DFT results

LaCu2P2 (I4/mmm) by r²SCAN → ρλ product along [001] 12.35 10⁻¹⁶ Ω m²
CuGa3Sb2Se2 (P-4m2), in the unit cell of CuGa3As2Se2 by PET-OMat-S (machine-learned potential) → lowest zone-centre optic mode frequency (negative when imaginary) 18.93 cm⁻¹
antiperovskite Y3SnC by r²SCAN → density of states N(E) averaged over approximately EF ± 0.2 eV 0.414 states/eV per atom
Mg2LuNbO6 (R3) by r2SCAN+rVV10 → cell volume per atom 11.3 Å³ per atom
Cu2SnTe3 (Imm2), +2% isotropic strain within the (010) plane by AM05 → density of states N(E) averaged over approximately EF ± 0.2 eV 0.161 states/eV per atom
WTlOBr4 (C2/m), -0.8% isotropic strain within the (100) plane by rVV10 → cell volume per atom 26.3 Å³ per atom
TiZrZn2 (Fm-3m) by SOGGA → K0 125 GPa
MgZn4S3Te2 (Imm2), on the lattice of CdZn4S3Te2 by PBEsol → lowest zone-centre optic mode frequency (negative when imaginary) 39.19 cm⁻¹
BaCaSe2O6 (R-3) by PBEsol → calculated minimum vertical band gap 4.473 eV
antiperovskite Cr3PtN by PBEsol+DMFT (remark: not the ground state) → calculated VBM–CBM gap 0.00 eV
Pb3Zn2Se5 (R3m) by rVV10 (remark: without LO-TO splitting) → highest phonon wavenumber at q = 0 (without LO–TO splitting) 225 cm⁻¹
AgNiSn (P4_2/mmc) by PBEsol (remark: without LO-TO splitting) → highest phonon wavenumber at q = 0 (without LO–TO splitting) 251 cm⁻¹